Computed values

| Crystal | System | Functional | Remark | Result |
|---|---|---|---|---|
| stack of α-In2Se3 (fourfold side down), α-In2Se3 (fourfold side up) and α-In2Se3 (fourfold side down) (bottom to top) in AbBcA CbAaC BcCaB stacking | stacking written from the bottom layer up, anion sites capitalized | rev-vdW-DF2 | not checked against measurements | lattice constant (fixed at the lone layer's) 4.057 Å; interlayer binding energy (per interface) 16.49 meV/Å²; electrostatic potential step (vacuum above minus below) -1186.3 mV; out-of-plane 2D polarization (positive upward) -10.504 pC/m |
| AbA-BcB-AbA-BaB-AcA-stacked 5-layer WS2 | stacking written from the bottom layer up, anion sites capitalized | optB86b-vdW | not checked against measurements | lattice constant (fixed at the lone layer's) 3.168 Å; interlayer binding energy (per interface) 25.18 meV/Å²; electrostatic potential step (vacuum above minus below) -57.3 mV; out-of-plane 2D polarization (positive upward) -0.507 pC/m |
| 5-layer stack of BN in Ab Bc Cb Ac Cb stacking | stacking written from the bottom layer up, anion sites capitalized | r2SCAN+rVV10 | - | lattice constant (fixed at the lone layer's) 2.498 Å |
| a parallel bilayer of WSe2 sliding from AbA BcB to AbA CaC stacking | under a vertical pressure of 0.5 GPa, sites lettered from the bottom, anions in capitals | DFT-LDA | not checked against measurements | lattice constant (fixed at the lone layer's) 3.252 Å; change in the electrostatic potential step (vacuum above minus below) 150.5 mV; switchable 2D polarization (half the magnitude of the change in the vertical dipole per area) 0.666 pC/m; sliding barrier 22.56 meV per unit cell; sliding barrier per area 2.462 meV/Å²; peak interlayer shear stress 668 MPa |